PBE gives an ultrathin sheet of GeSb₂Se₂Te₂ (remark: doubtful) an electron affinity of 5.36 eV.
PET-MAD-S 1.6+D3(BJ) (machine-learned potential) predicts that ordered ZnS₀.₅Se₀.₅ in P-4m2, no. 115 has a lowest optical phonon at the zone centre (negative if imaginary) of 83.12 cm⁻¹.
Experiment gives CdIn2O4 (Fd-3m) a density of 6.92 g/cm³ (spinel, powder) and a = 9.115 Å (spinel). PBEsol predicts that spinel CdIn₂O₄ in Fd-3m, no. 227 has a density of 6.907 g/cm³, a mean distance to the nearest neighbour of 2.191 Å, a lattice constant a of 9.209 Å and a mean distance from the In site to its 6 nearest neighbours of 2.190 Å.
LDA predicts that In₂BiF in P4/nmm, no. 129 has a volume of 24.6 Å³ per atom.
PBEsol predicts that MnNi3Al2 in P4/mmm has a lattice constant a of 2.867 Å, a lattice constant c of 8.585 Å, a density of 6.707 g/cm³, a mean distance to the nearest neighbour of 2.476 Å, a shortest distance from Al to its first shell of neighbours of 2.470 Å and a longest distance from Al to its first shell of neighbours of 2.488 Å.
Experiment gives Fe3C (Pnma) a saturation moment per atom of 1.2 μB (cementite, 291 K, average per Fe atom at 18 C). PBEsol gives cementite (Fe3C) in Pnma a magnetic moment of 1.24 μB per atom.
PBEsol gives γ-Zn₃P₂O₈ in P2₁/c, no. 14 a calculated band gap of 3.57 eV.
PBE predicts that LaYNi2O6 in P4/mmm has a density of 6.740 g/cm³, a mean distance to the nearest neighbour of 2.041 Å, a lattice constant a of 3.788 Å, a lattice constant c of 7.573 Å and a mean distance from the Ni site to its 6 nearest neighbours of 1.895 Å.
r2SCAN predicts that Rb₂SnO₂ in P2₁2₁2₁, no. 19 (-1.5% equibiaxial strain in (001)) has a calculated smallest direct gap of 2.623 eV.
PBE predicts that Mn2AgAl in P4/mmm (no spin) (remark: doubtful: it includes the strain energy of another functional's geometry) has an energy relative to the ferromagnetic start of 566.5 meV per Mn atom.
PBE gives CoNiF₄ in Cmmm, no. 65 (+2.4% equibiaxial strain in (001)) a longest distance from Ni to its first shell of neighbours of 2.065 Å and a strain normal to the (001) plane of -2.010 %.
PBE+U gives Ca₂ScFe₃O₈ in P4/mmm, no. 123 a magnetic moment of 0.00 μB per atom.